At the PBEsol level, TiIrCuAl<sub>5</sub> in P3m1 shows a ΔH<sub>f</sub> of -0.42 eV per atom.
At the PBEsol level, PtZnPb<sub>2</sub>O<sub>6</sub> in R3 (R3 ordered phase, 40% dissimilar pairs) shows a ρ<sub>calc</sub> of 9.392 g/cm^3, a mean nearest-neighbor separation of 2.042 Å, a lattice parameter a of 5.533 Å and a c-axis lattice parameter of 30.84 Å.
According to HSE06, PdIn6 in P4/mmm has a ΔH<sub>f</sub> of -0.19 eV per atom.
According to MACE-MPA-0 (machine-learned potential), LaHgGa<sub>2</sub>Al<sub>4</sub> in P4/mmm (remark: doubtful: it relaxed to a cell whose proportions differ from the given one's by over 8%) has a lowest Γ-point phonon frequency excluding acoustic modes (imaginary reported as negative) of 27.47 cm-1.
According to TPSS, BaNiF<sub>6</sub> (barium hexafluoronickelate(IV)) in R-3m (+4.5% (0001) biaxial strain) has a theoretical band gap E<sub>g</sub> of 1.80 eV.
At the PET-OMat-S (machine-learned potential) level, Ti<sub>2</sub>NbCu<sub>6</sub>Al<sub>3</sub> in P4/mmm (-1.5% (001) biaxial strain) shows an elastic strain energy of 1.980 meV/atom and an average of the two in-plane principal stresses (tension taken as positive) of -1.447 GPa.
At the AM05 level, VCuO<sub>2</sub> in P6<sub>3</sub>/mmc (constrained to the ScCuO<sub>2</sub> lattice) shows a net spin moment of 0.50 μ_B/atom.
According to r²SCAN+D3(BJ), C<sub>2</sub>Cl<sub>2</sub>FNS in P2<sub>1</sub>2<sub>1</sub>2<sub>1</sub> (+3.6% (001) biaxial strain) has a theoretical E<sub>g</sub> (direct) of 3.997 eV.
At the SCAN level, Zr<sub>4</sub>S<sub>5</sub>Se<sub>2</sub>Te in P3m1 (under 8 GPa) (remark: doubtful: the average over energy may be far from the value at the Fermi level itself, and can even change the other way) shows a density of electronic states g(E) within roughly 0.4 eV on either side of the Fermi level of 0.375 states/eV per atom.
At the PET-OMAD-S (machine-learned potential) level, Cs<sub>2</sub>Zn<sub>2</sub>SbP in Pmma shows a volume of 31.3 Å³ per atom.
According to HSE06, CuInSnTe<sub>4</sub> in I-4 (remark: doubtful) has a CBM effective mass of 0.13 m_e.
According to HSE06, Zr3Ga3Al2 in Pmmm (+0.75% biaxial strain in the (100) plane) has a theoretical band gap E<sub>g</sub> of 0.00 eV.
At the r²SCAN level, KCaClBr<sub>2</sub> in Cmcm shows a lowest Γ-point phonon frequency excluding acoustic modes (imaginary reported as negative) of 41.19 cm-1.
At the SG4 level, Cd<sub>3</sub>SbI<sub>3</sub> in Pm (remark: without LO-TO splitting) shows a highest Γ-point phonon frequency of 199 cm-1.
At the TASK level, C10H8I2N2Ni in C2/c shows a theoretical band gap E<sub>g</sub> of 1.51 eV.
According to LDA, TaMoCo<sub>5</sub>Ni in P4/mmm has a net spin moment of 0.00 μ_B/atom.
At the B3LYP level, K<sub>2</sub>Sn<sub>2</sub>O<sub>5</sub> in C2/m shows a theoretical band gap E<sub>g</sub> of 3.18 eV.
According to r²SCAN, CrCu<sub>4</sub> in I4/m has a density of electronic states g(E) within roughly 0.2 eV on either side of the Fermi level of 0.422 states/eV per atom, a spin polarisation of the electronic states near the Fermi level of 19.99 % and a largest single-site spin moment (m<sub>max</sub>) of 3.527 Bohr magnetons.
According to r²SCAN+rVV10, V<sub>8</sub>Ni in I4/mmm has a theoretical band gap E<sub>g</sub> of 0.00 eV.
At the r²SCAN level, Zn<sub>2</sub>HgS<sub>2</sub>Te in I-4m2 (under 1.5 GPa) shows a volume of 24.0 Å³ per atom.
According to HSE06, Ta<sub>2</sub>Mo<sub>5</sub>Co in Pmmm (constrained to the W<sub>2</sub>Mo<sub>5</sub>Co lattice) has a net spin moment of 0.23 μ_B/atom.
At the HISS level, TaRu3 in Pm-3m shows a volume of 14.1 Å³ per atom.
At the r²SCAN+rVV10 level, Ti<sub>2</sub>NbMo<sub>3</sub> in R-3m shows a density of electronic states g(E) within roughly 0.2 eV on either side of the Fermi level of 0.610 states/eV per atom.
According to HSE06, Hf<sub>3</sub>Rh<sub>2</sub>PdAl<sub>3</sub> in P-62m (remark: doubtful: it includes the strain energy of another functional's geometry) has a ΔH<sub>f</sub> of -0.99 eV per atom.